DFT results

Compound  Symmetry  Case  Functional  Remark  Surface formation energy [J/m^2]  measured
beta-Mn2V2O7  C2/m  (010) surface, 4.3 Å thick film  DFT (LDA)  -  0.98  -
TiNbO4  I-4m2  (100) surface, 7.9 Å thick film  PET-OMat-S (machine-learned potential)  -  0.61  -
eta-AuSn4  Ccce  (001) surface, 13.3 Å thick film  DFT (LDA)  doubtful: it includes the strain energy of another functional's geometry  0.69  -
half-Heusler NbFeSb  -  (110) surface, 10.4 Å thick film  revTPSS  doubtful: it includes the strain energy of another functional's geometry  2.29  -
MgHg2  C2/m  (001) surface, 20.3 Å film  DFT-r2SCAN  doubtful: it includes the strain energy of another functional's geometry  0.62  -
TaRuCoAl  P4mm  (110) surface, 6.6 Å thick film  revPBE  doubtful: it includes the strain energy of another functional's geometry  1.84  -
BiInO3  Pnma  (100) surface, 12.2 Å thick film  DFT-PBE  -  0.63  -
ordered Ta0.25Nb0.75  Fm-3m  (110) surface, 4.7 Å thick film  PET-OMat-S (machine-learned potential)  -  2.12  -
W  Im-3m  (110) surface, 11.2 Å thick film  PW91  doubtful: it includes the strain energy of another functional's geometry  3.30  W (Im-3m): mean surface energy = 2.9 J/m²
InScNP  R3m  (11-20) surface, 5.6 Å film  DFT-PBE  doubtful: it includes the strain energy of another functional's geometry  0.66  -
antifluorite Mg2Ge  Fm-3m  (111) surface, 14.7 Å film  PET-OMAD-S (machine-learned potential)  -  0.64  -
MnSe  Fm-3m  (001) surface, 5.1 Å thick film  MACE-MPA-0 (machine-learned potential)  -  0.20  -
K4HgP2  R-3m  (11-20) surface, 5.6 Å thick film  DFT-PBE  doubtful: it includes the strain energy of another functional's geometry  0.25  -
fcc Cu  -  (110) surface, 8.8 Å thick film  DFT (LDA)  doubtful: it includes the strain energy of another functional's geometry  2.10  Cu (Fm-3m): mean surface energy = 1.65 J/m² (solid-vapor)
LaY  P3m1  (11-20) surface, 5.5 Å thick film  DFT-PBE  -  0.93  -
MoRu  P-6m2  (11-20) surface, 5.5 Å thick film  PET-OMat-S (machine-learned potential)  -  2.55  -
ordered Ge0.5Si0.5O2  P21212  (010) surface, 9.4 Å thick film  DFT-PBEsol  doubtful: it includes the strain energy of another functional's geometry  1.39  -
ZrPtGe2  Pmn21  (100) surface, 8.2 Å film  vdW-DF-cx  doubtful: it includes the strain energy of another functional's geometry  1.53  -
Heusler Co2MnSi  -  (110) surface, 5.8 Å thick film  DFT (LDA)  -  2.54  -
MgHfN2  I-42d  (110) surface, 3.4 Å thick film  PET-OMat-S (machine-learned potential)  -  1.66  -
W2CoB2  Immm  (100) surface, 7.9 Å film  DFT-PBEsol  -  4.25  -
TiIrSi2  P21/m  (010) surface, 4.0 Å thick film  DFT-r2SCAN  doubtful: it includes the strain energy of another functional's geometry  1.47  -
BiCu  P63/mmc  (11-20) surface, 11.1 Å film  WC  -  0.86  -
NaLaS2  I41/amd  (110) surface, 8.1 Å thick film  DFT-PBEsol  -  0.80  -